HSE06 run on CsCuAl₂Br₈ in P-3, #147 finished: theoretical band gap = 3.9 eV
r2SCAN run on Nb6RuIr in Pm-3 finished: theoretical band gap = 0.0 eV